Within rev-vdW-DF2, Sc(acac)3 adsorbed on Al/Sc-terminated Al3Sc(111) precovered with 1.5 acac per nm² (2.03 nm² cell, acac: acetylacetonate) is found to have a total net Bader charge summed over the adsorbate atoms of -3.18 e, a work-function difference between the surface with and without the adsorbate of -0.85 eV and a highest harmonic wavenumber of the adsorbate of 3117 cm⁻¹.

A Ga atom (bonded to 4 O; 3.00 Å from the defect) at an O vacancy holding one H (charge -1; as H on metal; the missing O was bonded to 1 In, 1 Ga and 1 Zn; nearest metals In at 2.0 Å, Zn at 2.0 Å, Ga at 2.0 Å, Ga at 3.0 Å and Zn at 3.7 Å) in a-InGaZnO4 at a low density of 4.75 g/cm³ was studied in r2SCAN (remark: not checked against measurements; a learned potential made the glass; it may ionize in a larger cell; metals trap two of the electrons, and in HSE06 such forms are almost never as stable as charge +1; without the cell's charged background, about 0.2 eV higher per unit of positive charge; with the core hole its sign may differ), where its initial-state contribution to the Ga 1s binding energy shift from the average over Ga atoms in the defect-free film equals 0.16 eV and its Ga 1s binding energy shift in the initial-state approximation, relative to the same atom without the defect equals 0.00 eV.

Within ωB97M(2)//PBE0-D3(BJ), the gas-phase reaction SbH2(SiH3) → SbH2 + SiH3 is found to have a bond dissociation enthalpy at 298 K of 246.7 kJ/mol.

Within RPBE on r2SCAN geometries, WN (space group Pm-3m, No. 221) is found to have a heat of formation of -0.24 eV per atom. In experiments on WN (δ, WC-type, P-6m2), the formation enthalpy is -24.5 kJ/mol (298 K).

Within harmonic transition-state theory on optB88-vdW//rev-vdW-DF2, the reaction CH3OH* + Cl* → CH3O* + HCl* on Ir(111) precovered with 7.8 Cl per nm² (1.03 nm² cell) (remark: the same calculation in rev-vdW-DF2 missed its lab check on clean surfaces' barriers; the layer rearranges into a higher form than its reference, and a lower one may exist; the barrier may be too high, as the path starts above the reactants' lowest state; the search may have missed a lower arrangement of the layer) is found to have a common logarithm of the rate constant of the forward reaction in s⁻¹ per site, at 200 °C and unit coverages of 0.7, a common logarithm of the rate constant of the forward reaction in s⁻¹ per site, at 300 °C and unit coverages of 2.9, a common logarithm of the rate constant of the forward reaction in s⁻¹ per site, at 400 °C and unit coverages of 4.4 and a log10 of the reverse reaction rate per site in s⁻¹ at unit coverages and 300 °C of 8.7.

the gas-phase ligand-exchange reaction Pt(CH3)2(CO)2 + Si2H6 → PtH(CH3)(CO)2 + CH3SiH2SiH3 was studied in PW6B95-D3(BJ)//ωB97X-D3(BJ) (remark: not checked against measurements), where its ΔHr(T = 298 K) equals -39.9 kJ/mol.

the gas-phase reaction GeMe3(NSi2H6) → GeMe3 + NSi2H6 (NSi2H6: disilylamido) was studied in a collision-limit estimate on r2SCAN-D4//PBE0-D3(BJ) (remark: not checked against measurements), where its upper bound on log10(k∞/s⁻¹) at 200 °C equals -21.8, its upper bound on log10(k∞/s⁻¹) at 300 °C equals -14.6 and its upper bound on log10(k∞/s⁻¹) at 400 °C equals -9.5.

the uncharged aqueous species [MoO2(C3H3O4)(OH)(H2O)] (octahedral, singlet, ligand bound by 2 carboxyl O, protonated at carboxyl O; ligand, in any protonation state: malonate) was studied in B3LYP-D4/C-PCM with 12 explicit outer waters, where its average bond distance between Mo and the carboxyl O of the ligand equals 2.278 angstrom, its mean bond length ⟨Mo–O_oxo⟩ equals 1.702 angstrom, its ⟨r(Mo–OOH)⟩ equals 1.850 angstrom, its mean Mo–O(water) bond distance equals 2.273 angstrom, its number of H-bonds donated by the solute to the outer waters equals 4 and its number of hydrogen bonds donated to the solute by outer-shell water molecules equals 6.